Simulation summary

r2SCAN+rVV10 run on La3IrBiO in P21/m finished: average Bader volume of La = 24.9 Å³, average Bader volume of Ir = 35.5 Å³, average Bader volume of Bi = 51.7 Å³, average Bader volume of O = 13.8 Å³
r2SCAN+rVV10 run on tetragonal tetrasulfur dinitride in P4₂nm, no. 102 finished: average Bader volume of N = 14.6 Å³, average Bader volume of S = 21.8 Å³
r2SCAN+U run on orthorhombic Ni₂PuO₆ in Pnnm, no. 58 finished: average Bader volume of Ni = 8.2 Å³, average Bader volume of Pu = 13.0 Å³, average Bader volume of O = 12.0 Å³
r2SCAN run on Ca2ZrPt4Ge3 in P-4m2 finished: average Bader volume of Ca = 13.4 Å³, average Bader volume of Zr = 14.4 Å³, average Bader volume of Pt = 24.8 Å³, average Bader volume of Ge = 17.4 Å³
r2SCAN run on cubic Ca₄Sb₆O₁₉ in I23, no. 197 finished: average Bader volume of Ca = 13.5 Å³, average Bader volume of Sb = 8.8 Å³, average Bader volume of O = 15.0 Å³
r2SCAN+U run on triclinic CuMn₂Ti₃(PO₄)₆ in P1, no. 1 finished: average Bader volume of Cu = 8.8 Å³, average Bader volume of Mn = 11.6 Å³, average Bader volume of Ti = 6.8 Å³, average Bader volume of P = 2.8 Å³, average Bader volume of O = 15.4 Å³
r2SCAN run on rhombohedral AuCrS₂ in R3m, no. 160 finished: average Bader volume of Au = 22.6 Å³, average Bader volume of Cr = 9.5 Å³, average Bader volume of S = 20.1 Å³
r2SCAN run on orthorhombic Ta₆RuRh₅ in Immm, no. 71 finished: average Bader volume of Ta = 13.8 Å³, average Bader volume of Ru = 17.6 Å³, average Bader volume of Rh = 17.5 Å³
r2SCAN run on tetragonal YPt₇Sb₂ in I4/mmm, no. 139 finished: average Bader volume of Y = 12.1 Å³, average Bader volume of Pt = 20.0 Å³, average Bader volume of Sb = 16.6 Å³
r2SCAN run on tetragonal MoCr₂Ge in P4₂/mmc, no. 131 finished: average Bader volume of Mo = 15.5 Å³, average Bader volume of Cr = 11.8 Å³, average Bader volume of Ge = 16.6 Å³
r2SCAN run on orthorhombic Hf₂ZrIr₂CuAl₃ in Amm2, no. 38 finished: average Bader volume of Hf = 13.5 Å³, average Bader volume of Zr = 13.5 Å³, average Bader volume of Ir = 28.6 Å³, average Bader volume of Cu = 24.1 Å³, average Bader volume of Al = 9.9 Å³
r2SCAN run on tetragonal Zr₃Bi in P4/mmm, no. 123 finished: average Bader volume of Zr = 20.2 Å³, average Bader volume of Bi = 31.6 Å³
r2SCAN run on orthorhombic Mg₂GaO₂(BO₃) in Pbam, no. 55 finished: average Bader volume of Mg = 4.5 Å³, average Bader volume of Ga = 7.1 Å³, average Bader volume of B = 1.5 Å³, average Bader volume of O = 13.3 Å³
r2SCAN run on tetragonal Sc₄CoNi₃ in P4/mmm, no. 123 finished: average Bader volume of Sc = 10.8 Å³, average Bader volume of Co = 20.4 Å³, average Bader volume of Ni = 20.4 Å³
r2SCAN+rVV10 run on monoclinic NbVS₅ in P2₁/m, no. 11 finished: average Bader volume of Nb = 11.6 Å³, average Bader volume of V = 9.1 Å³, average Bader volume of S = 22.3 Å³
r2SCAN run on PaSnN in P4/nmm finished: average Bader volume of Pa = 19.6 Å³, average Bader volume of Sn = 28.9 Å³, average Bader volume of N = 12.5 Å³
r2SCAN+rVV10 run on rhombohedral Ca₂LaCu₂Ge₂ in R-3m, no. 166 finished: average Bader volume of Ca = 27.0 Å³, average Bader volume of La = 22.4 Å³, average Bader volume of Cu = 20.3 Å³, average Bader volume of Ge = 29.9 Å³
r2SCAN run on monoclinic Li₄YOsO₆ in C2, no. 5 finished: average Bader volume of Li = 3.2 Å³, average Bader volume of Y = 11.9 Å³, average Bader volume of Os = 10.8 Å³, average Bader volume of O = 14.7 Å³
r2SCAN run on tetragonal Y₂RuCu in P4/mmm, no. 123 finished: average Bader volume of Y = 15.5 Å³, average Bader volume of Ru = 26.4 Å³, average Bader volume of Cu = 23.7 Å³
r2SCAN run on tetragonal Sc₄Rh₅Cu in P4/mmm, no. 123 finished: average Bader volume of Sc = 9.9 Å³, average Bader volume of Rh = 21.1 Å³, average Bader volume of Cu = 11.8 Å³
r2SCAN+rVV10 run on monoclinic CsK₂TlI₄ in P2/m, no. 10 finished: average Bader volume of Cs = 40.0 Å³, average Bader volume of K = 23.3 Å³, average Bader volume of Tl = 36.3 Å³, average Bader volume of I = 60.4 Å³
r2SCAN run on cubic Na₆PdCl₈ in Fm-3m, no. 225 finished: average Bader volume of Na = 9.2 Å³, average Bader volume of Pd = 16.0 Å³, average Bader volume of Cl = 33.7 Å³
r2SCAN+rVV10 run on SrLa4Te5 in C2/m finished: average Bader volume of Sr = 19.9 Å³, average Bader volume of La = 25.0 Å³, average Bader volume of Te = 44.5 Å³
r2SCAN run on tetragonal MgCo₅Ga₄ in P4/mmm, no. 123 finished: average Bader volume of Mg = 5.2 Å³, average Bader volume of Co = 13.8 Å³, average Bader volume of Ga = 11.8 Å³
r2SCAN+rVV10 run on monoclinic Na₂BiInTe₄ in P2/m, no. 10 finished: average Bader volume of Na = 10.3 Å³, average Bader volume of Bi = 25.7 Å³, average Bader volume of In = 19.9 Å³, average Bader volume of Te = 45.5 Å³
r2SCAN run on orthorhombic V₁₂Rh₃Ga in Pmmm, no. 47 finished: average Bader volume of V = 11.3 Å³, average Bader volume of Rh = 20.4 Å³, average Bader volume of Ga = 17.0 Å³
r2SCAN run on cubic AgPtO₃ in Fd-3m, no. 227 finished: average Bader volume of Ag = 19.0 Å³, average Bader volume of Pt = 12.3 Å³, average Bader volume of O = 10.6 Å³
r2SCAN run on tetragonal La₂Ni₄SnP₃ in P-4m2, no. 115 finished: average Bader volume of La = 19.8 Å³, average Bader volume of Ni = 13.0 Å³, average Bader volume of Sn = 18.6 Å³, average Bader volume of P = 18.3 Å³
r2SCAN run on orthorhombic BaPt₂Zn₅ in Immm, no. 71 finished: average Bader volume of Ba = 28.2 Å³, average Bader volume of Pt = 26.0 Å³, average Bader volume of Zn = 17.4 Å³
r2SCAN run on Mg4CrRh5 in P4/mmm finished: average Bader volume of Mg = 5.1 Å³, average Bader volume of Cr = 10.2 Å³, average Bader volume of Rh = 22.9 Å³
r2SCAN run on orthorhombic La₅PtAg₂ in Pbam, no. 55 finished: average Bader volume of La = 27.0 Å³, average Bader volume of Pt = 36.4 Å³, average Bader volume of Ag = 34.5 Å³
r2SCAN run on orthorhombic YAl₂Sn₂ in Cmcm, no. 63 finished: average Bader volume of Y = 16.6 Å³, average Bader volume of Al = 17.7 Å³, average Bader volume of Sn = 29.4 Å³